At the DFT-PBEsol level, LaYOs4 (space group F-43m) shows an intraband plasma frequency ω_p (isotropic average) of 4.189 eV, a direction-averaged ρλ of 10.10 10⁻¹⁶ Ω m² and a ν_VRH of 0.471.
According to DFT-PBEsol, Ca4Cu (space group Pm-3m) has an intraband plasma frequency ω_p (isotropic average) of 3.342 eV, a direction-averaged ρλ of 20.64 10⁻¹⁶ Ω m², a ν_VRH of 0.266, a polycrystalline P-wave velocity of 4.430 km s⁻¹, a v_t (polycrystal) of 2.500 km s⁻¹ and a Debye temperature Θ_D from the average sound velocity of 252.1 K.
According to DFT-PBEsol, Zr2AuAg (space group I4/mmm) (remark: doubtful) has an intraband plasma frequency ω_p (isotropic average) of 6.688 eV, an intraband plasma frequency ω_p (E ∥ ab) of 7.017 eV, a direction-averaged ρλ of 6.503 10⁻¹⁶ Ω m² and a ρλ perpendicular to the c-axis of 5.785 10⁻¹⁶ Ω m².
At the DFT-r2SCAN level, Nb2Pd (space group I4/mcm) shows an intraband plasma frequency ω_p (isotropic average) of 3.602 eV, an intraband plasma frequency ω_p (E ∥ ab) of 3.381 eV, a c-axis unscreened plasma energy of 4.007 eV, a direction-averaged ρλ of 11.06 10⁻¹⁶ Ω m², a ρλ perpendicular to the c-axis of 12.38 10⁻¹⁶ Ω m² and a product of resistivity and electron mean free path along the c direction of 9.115 10⁻¹⁶ Ω m².
At the DFT-PBEsol level, TiGeSi (space group C2/m) (remark: doubtful) shows an intraband plasma frequency ω_p (isotropic average) of 5.822 eV.
At the DFT-PBEsol level, CaAu5 (space group F-43m) (on the lattice of SrAu5) shows an intraband plasma frequency ω_p (isotropic average) of 4.389 eV and a direction-averaged ρλ of 19.99 10⁻¹⁶ Ω m².
At the DFT-PBEsol level, Lu3Zr (space group Pm-3m) shows an intraband plasma frequency ω_p (isotropic average) of 3.279 eV, a direction-averaged ρλ of 13.90 10⁻¹⁶ Ω m², a ν_VRH of 0.259, a polycrystalline P-wave velocity of 3.210 km s⁻¹, a v_t (polycrystal) of 1.830 km s⁻¹ and a Debye temperature Θ_D from the average sound velocity of 205.6 K.
According to DFT-PBEsol, MgY3N (space group Pm-3m) has an intraband plasma frequency ω_p (isotropic average) of 2.634 eV, a direction-averaged ρλ of 20.41 10⁻¹⁶ Ω m², a ν_VRH of 0.230, a polycrystalline P-wave velocity of 5.668 km s⁻¹, a v_t (polycrystal) of 3.357 km s⁻¹ and a Debye temperature Θ_D from the average sound velocity of 392.5 K.
At the DFT-PBEsol level, Y2Ag (space group I4/mcm) shows an intraband plasma frequency ω_p (isotropic average) of 2.529 eV, an intraband plasma frequency ω_p (E ∥ ab) of 2.190 eV, a c-axis unscreened plasma energy of 3.097 eV, a direction-averaged ρλ of 14.04 10⁻¹⁶ Ω m², a ρλ perpendicular to the c-axis of 20.52 10⁻¹⁶ Ω m² and a product of resistivity and electron mean free path along the c direction of 8.604 10⁻¹⁶ Ω m².
At the DFT-PBEsol level, HfPdTe4 (space group P-3m1) (remark: doubtful) shows an intraband plasma frequency ω_p (isotropic average) of 2.813 eV, an intraband plasma frequency ω_p (E ∥ ab) of 3.093 eV and a c-axis unscreened plasma energy of 2.149 eV.
At the DFT-PBEsol level, MgInAl (space group Imma) shows an intraband plasma frequency ω_p (isotropic average) of 7.690 eV and a direction-averaged ρλ of 9.661 10⁻¹⁶ Ω m².
According to DFT-PBEsol, YGe3 (space group Pm-3m) has an intraband plasma frequency ω_p (isotropic average) of 8.433 eV, a direction-averaged ρλ of 7.437 10⁻¹⁶ Ω m², a ν_VRH of 0.321, a polycrystalline P-wave velocity of 4.357 km s⁻¹, a v_t (polycrystal) of 2.237 km s⁻¹ and a Debye temperature Θ_D from the average sound velocity of 278.1 K.
According to DFT-r2SCAN, In2GaNSb2 (space group P3m1) (+1.5% isotropic strain within the (11-20) plane) has an intraband plasma frequency ω_p (isotropic average) of 1.993 eV, a direction-averaged ρλ of 70.67 10⁻¹⁶ Ω m², a strain energy per atom of 3.296 meV/atom and a direction-averaged in-plane stress σ_ip (positive for tension) of 1.360 GPa.
At the DFT-r2SCAN level, CaLaZn2As2 (space group P-3m1) shows an intraband plasma frequency ω_p (isotropic average) of 3.072 eV, an intraband plasma frequency ω_p (E ∥ ab) of 3.159 eV, a c-axis unscreened plasma energy of 2.891 eV, a direction-averaged ρλ of 21.03 10⁻¹⁶ Ω m², a ρλ perpendicular to the c-axis of 21.81 10⁻¹⁶ Ω m² and a product of resistivity and electron mean free path along the c direction of 19.63 10⁻¹⁶ Ω m².
At the DFT-PBEsol level, ScRhNiZn (space group F-43m) shows an intraband plasma frequency ω_p (isotropic average) of 3.810 eV, a direction-averaged ρλ of 12.80 10⁻¹⁶ Ω m² and a ν_VRH of 0.390.
According to DFT-r2SCAN, Ti2GeN (space group R-3m) has an intraband plasma frequency ω_p (isotropic average) of 5.312 eV, an intraband plasma frequency ω_p (E ∥ ab) of 5.809 eV, a c-axis unscreened plasma energy of 4.142 eV, a direction-averaged ρλ of 10.19 10⁻¹⁶ Ω m², a ρλ perpendicular to the c-axis of 8.660 10⁻¹⁶ Ω m² and a product of resistivity and electron mean free path along the c direction of 15.75 10⁻¹⁶ Ω m².